compound, symmetry, case, method, remark, result, experiment
KTlNi2Cl6, Fm-3m, transition: Néel, "r2SCAN+rVV10 fit to orders, Monte Carlo", -, Néel temperature by the fit to orders 584 K, -
Cs2PdI3Cl3, "R3m, #160", -, HSEsol, -, computed least direct gap 1.40 eV; density 4.45 g/cm³; energy above competing phases 61 meV/atom, -
KPtF6, "R-3, #148", -, r2SCAN meta-GGA, the magnetic order is undecided, magnetic moment 0.12 μB/atom, -
Tl3NbTe4, "P6_3, #173", -, r2SCAN+rVV10, -, formation energy -0.31 eV/atom, -
NaTl2FeCl6, "Fm-3m, #225", -, r2SCAN+rVV10, -, magnetic moment 0.00 μB/atom, -
Ta4WNi2Os, "Pmma, #51", -, DFT (PBE), -, magnetic moment 0.00 μB/atom, -
BaPb2IF5, "P4/nmm, #129", -, r2SCAN meta-GGA, -, magnetic moment 0.00 μB/atom, -
alpha-Nb2C, "Pnma, #62", -, r2SCAN meta-GGA, -, volume 14.1 Å³/atom, -
Sr4PbFe3O12, "Im-3, #204", -, DFT (PBE), -, largest atomic moment 2.90 μB; magnetisation 0.55 T; size of the spin polarisation at Fermi level 86 %; lead of parallel spins over the best other order 45 meV per magnetic atom, -
FeCr2O4, "I4_1/amd, #141", -, r2SCAN meta-GGA, -, density 5.10 g/cm³; energy above competing phases 6 meV/atom, "FeCr2O4 (chromite, Fd-3m): density 5.086 g/cm³ (at STP)"
KCuHfS3, "Cmcm, #63", -, DFT (PBE), -, formation energy -1.28 eV/atom, -
VSeS, "P6_3mc, #186", -, r2SCAN+rVV10, the magnetic order is undecided, magnetic moment 0.00 μB/atom, -
BaTiGe3O9, P-6c2, -, r2SCAN+rVV10, -, magnetic moment 0.00 μB/atom, -
ScNiGeSi, "Cmcm, #63", -, r2SCAN meta-GGA, -, formation energy -0.63 eV/atom, -
FeF2, "P31m, #157", -, DFT (PBE), -, largest atomic moment 3.40 μB; magnetisation 0.00 T; lead of parallel spins over the best other order -9.9 meV per magnetic atom, "FeF2 (P42/mnm): ordered moment 4 μB (for Fe, 23 K); FeF2 (amorphous): saturation moment per atom 1.3 μB (film, approximate; saturated at high field, below 21 K, magnetization)"
Cs2Be2O(P2O7), C2/m, -, r2SCAN+rVV10, -, bulk modulus 71 GPa, -